Calculations on C14H8Se2 [Pbca] with r²SCAN+rVV10 yield a mean electron mass of 2.43 m_e.
With HISS, we obtain for C12H12N2Te2 [P-1] a mean electron mass of 1.12 m_e.